* the reactant complex of the gas-phase protolysis BCl3 + CH3OH → BCl2OCH3 + HCl, singlet: r2SCAN-D4//ωB97X-D3(BJ) (remark: not checked against measurements) enthalpy change from the free reactants at 298 K -47.7 kJ/mol
* the reactant complex of the gas-phase ligand exchange Co(CH2CHCH2)(CO)3 + Zn(C2H5)2 → Co(C2H5)(CO)3 + Zn(CH2CHCH2)(C2H5), singlet: r2SCAN-D4//ωB97X-D3(BJ) (remark: not checked against measurements) enthalpy change from the free reactants at 298 K 19.4 kJ/mol
* intermediate complex on the reactant side of the transition state for the gas-phase insertion TaI5 + SiCl2 → Ta(SiCl2I)I4, 2S+1 = 1: ωB97M-V//ωB97X-D3(BJ) (remark: not checked against measurements) enthalpy change from the free reactants at 298 K -51.6 kJ/mol
* reactant complex of the gas-phase reaction CH3C(O)OH + Si(NH2)(OSiH3)3 → NH3 + Si(OSiH3)3(OC(O)(CH3)), singlet; second reactant: a molecular model of an amino group on oxide; surface modeled: silicon oxynitride: PBE0-D3(BJ)//ωB97X-D3(BJ) (remark: not checked against measurements) enthalpy change from the free reactants at 298 K -46.7 kJ/mol
* reactant complex of the gas-phase oxidative addition Rh(acac) + HI → RhH(acac)I, triplet; acac: acetylacetonate: PW6B95-D3(BJ)//ωB97X-D3(BJ) (remark: not checked against measurements; a ground state's spin is unsure) enthalpy change from the free reactants at 298 K -72.4 kJ/mol
* the reactant complex of the gas-phase reaction Al(CH3)3 + Si(OCH3)(OSiH3)3 → Al(CH3O)(CH3)2 + Si(CH3)(OSiH3)3, singlet; second reactant: a molecular model of a methoxy group; surface modeled: silica: r2SCAN-D4//ωB97X-D3(BJ) (remark: not checked against measurements) enthalpy change from the free reactants at 298 K -76.4 kJ/mol
* product adduct in the gas-phase ligand-exchange reaction of RhCl3 with Zn(C2H5)2 to give Rh(C2H5)Cl2 and Zn(C2H5)Cl, 2S+1 = 1: PW6B95-D3(BJ)//ωB97X-D3(BJ) (remark: not checked against measurements; a ground state's spin is unsure) enthalpy change from the free reactants at 298 K -343.2 kJ/mol
* intermediate of the gas-phase abstraction MoO2I2 + H → MoO2I + HI, doublet, with both the old and the new bonds: PBE0-D3(BJ)//ωB97X-D3(BJ) (remark: not checked against measurements) enthalpy change from the free reactants at 298 K -68.2 kJ/mol
* product adduct in the gas-phase ligand-exchange reaction of TaF5 with AlCl3 to give TaClF4 and AlCl2F, 2S+1 = 1: ωB97M-V//ωB97X-D3(BJ) (remark: not checked against measurements) enthalpy change from the free reactants at 298 K -142.1 kJ/mol
* MoO2F2···H2O reactant complex on the gas-phase addition pathway to MoO(OH)2F2, 2S+1 = 1: ωB97M-V//ωB97X-D3(BJ) (remark: not checked against measurements) enthalpy change from the free reactants at 298 K -48.1 kJ/mol
* the reactant complex of the gas-phase abstraction Pt(MeCp)(CH3)3 + OH → Pt(MeCp)(CH2)(CH3)2 + H2O, doublet: r2SCAN-D4//ωB97X-D3(BJ) (remark: not checked against measurements) enthalpy change from the free reactants at 298 K -25.5 kJ/mol
* reactant complex (RC) of WCl5(g) + Si(OH)(OSiH3)3(g) → W(OSi(OSiH3)3)Cl4(g) + HCl(g), doublet; second reactant: a molecular model of a lone silanol; surface modeled: silica: ωB97M-V//ωB97X-D3(BJ) (remark: not checked against measurements; strong spin-orbit coupling is left out) enthalpy change from the free reactants at 298 K -87.5 kJ/mol
* reactant complex (RC) for WF6 + (CH3)2NNH2 → W(CH3N(CH3)NH)F5 + HF (protolysis, gas phase), 2S+1 = 1: r2SCAN-D4//ωB97X-D3(BJ) (remark: not checked against measurements) enthalpy change from the free reactants at 298 K -54.1 kJ/mol
* reactant complex of the gas-phase ligand exchange Cu(P(CH3)3)(acac) + AlH3 → CuH(P(CH3)3) + AlH2(acac), singlet; acac: acetylacetonate: ωB97M-V//ωB97X-D3(BJ) (remark: not checked against measurements) enthalpy change from the free reactants at 298 K -148.8 kJ/mol
* product complex of the gas-phase protolysis MoF6 + (CH3)2NNH2 → Mo(CH3N(CH3)NH)F5 + HF, 2S+1 = 1: r2SCAN-D4//ωB97X-D3(BJ) (remark: not checked against measurements) enthalpy change from the free reactants at 298 K -82.6 kJ/mol
* exit-channel complex of the protolysis Ni(CH2CHCH2)2(g) + HCl(g) → Ni(CH2CHCH2)Cl(g) + CH3CHCH2(g), 2S+1 = 1: PW6B95-D3(BJ)//ωB97X-D3(BJ) (remark: not checked against measurements) enthalpy change from the free reactants at 298 K -107.7 kJ/mol
* reactant complex of the gas-phase oxygen transfer MoCl4 + N2O → MoOCl4 + N2, spin triplet: ωB97M-V//ωB97X-D3(BJ) (remark: not checked against measurements) enthalpy change from the free reactants at 298 K -20.4 kJ/mol
* reactant complex of the gas-phase ligand exchange MoO2Br2 + SiH3N(CH3)2 → MoO2(N(CH3)2)Br + SiH3Br, 2S+1 = 1: r2SCAN-D4//ωB97X-D3(BJ) (remark: not checked against measurements) enthalpy change from the free reactants at 298 K -48.9 kJ/mol
* reactant complex of the gas-phase reaction Al(CH3CH(CH3)O)(CH3)2 + SiH3NHSiH3 → Al(CH3CH(CH3)O)(N(SiH3)2)(CH3) + CH4, singlet; second reactant: a molecular model of an imide bridge; surface modeled: silicon nitride: PW6B95-D3(BJ)//ωB97X-D3(BJ) (remark: not checked against measurements) enthalpy change from the free reactants at 298 K -81.5 kJ/mol
* product complex of the gas-phase ligand exchange Pt(MeCp)(CH3)3 + BH3 → PtH(MeCp)(CH3)2 + BH2CH3, 2S+1 = 1: ωB97M-V//ωB97X-D3(BJ) (remark: not checked against measurements) enthalpy change from the free reactants at 298 K -86.5 kJ/mol
* reactant complex (RC) of WCl5(g) + Si(NH2)4(g) → W(NHSi(NH2)3)Cl4(g) + HCl(g), doublet; second reactant: a molecular model of an amino group; surface modeled: silicon nitride: ωB97M-V//ωB97X-D3(BJ) (remark: not checked against measurements; strong spin-orbit coupling is left out) enthalpy change from the free reactants at 298 K -126.8 kJ/mol
* the product complex of the gas-phase silylation IrCl3 + Si2H6 → Ir(SiH3)Cl2 + SiH3Cl, triplet: PW6B95-D3(BJ)//ωB97X-D3(BJ) (remark: not checked against measurements; strong spin-orbit coupling is left out) enthalpy change from the free reactants at 298 K -191.9 kJ/mol
* intermediate complex on the reactant side of the transition state for the gas-phase insertion WCl5 + SiH2 → W(SiH2Cl)Cl4, doublet state: PW6B95-D3(BJ)//ωB97X-D3(BJ) (remark: not checked against measurements; strong spin-orbit coupling is left out) enthalpy change from the free reactants at 298 K -131.9 kJ/mol
* reactant complex of the gas-phase abstraction Ru(dmbd)(CO)3 + H → Ru(CH3C(CH2)C(CH2)CH2)(CO)3 + H2, doublet; dmbd: 2,3-dimethylbutadiene: PW6B95-D3(BJ)//ωB97X-D3(BJ) (remark: not checked against measurements) enthalpy change from the free reactants at 298 K -76.1 kJ/mol
* the reactant complex of the gas-phase ligand exchange Rh(C2H4)2Cp + AlH3 → RhH(C2H4)2 + AlH2Cp, singlet: PBE0-D3(BJ)//ωB97X-D3(BJ) (remark: not checked against measurements) enthalpy change from the free reactants at 298 K -71.2 kJ/mol
* reactant complex of the gas-phase ligand exchange Ru(dmpd)2 + AlH3 → RuH(dmpd) + AlH2(dmpd), singlet; dmpd: 2,4-dimethylpentadienyl: ωB97M-V//ωB97X-D3(BJ) (remark: not checked against measurements) enthalpy change from the free reactants at 298 K -56.0 kJ/mol
* the reactant complex of the gas-phase protolysis TiI4 + (CH3)2NNH2 → Ti(CH3N(CH3)NH)I3 + HI, singlet: PBE0-D3(BJ)//ωB97X-D3(BJ) (remark: not checked against measurements) enthalpy change from the free reactants at 298 K -64.8 kJ/mol
* intermediate of the gas-phase oxidative addition Rh(EtCp) + SiH4 → RhH(EtCp)(SiH3), S = 1, with both the original and the newly formed bonds: PBE0-D3(BJ)//ωB97X-D3(BJ) (remark: not checked against measurements) enthalpy change from the free reactants at 298 K -125.3 kJ/mol
* reactant complex of the gas-phase oxygen transfer Ru(PhEt) + N2O → RuO(PhEt) + N2, triplet; PhEt: ethylbenzene: PW6B95-D3(BJ)//ωB97X-D3(BJ) (ωB97X-V for some structures) (remark: not checked against measurements) enthalpy change from the free reactants at 298 K -72.7 kJ/mol
* precursor complex for gas-phase conversion of SiCl3(CH2CH2CH3) and Si(O)(OSiH3)3 into SiCl3(CH2CHCH3) and Si(OH)(OSiH3)3, doublet; second reactant: a molecular model of a non-bridging oxygen, which is an Si-O radical; surface modeled: silica: PBE0-D3(BJ)//ωB97X-D3(BJ) (remark: not checked against measurements) enthalpy change from the free reactants at 298 K -26.2 kJ/mol
* an intermediate of the gas-phase ligand exchange WCl5 + AlI3 → WCl4I + AlClI2, doublet, with both the old and the new bonds: PBE0-D3(BJ)//ωB97X-D3(BJ) (remark: not checked against measurements; strong spin-orbit coupling is left out) enthalpy change from the free reactants at 298 K -106.9 kJ/mol
* product adduct in the gas-phase ligand-exchange reaction of ZnCl2 with AlI3 to give ZnClI and AlClI2, 2S+1 = 1: PW6B95-D3(BJ)//ωB97X-D3(BJ) (remark: not checked against measurements) enthalpy change from the free reactants at 298 K -164.2 kJ/mol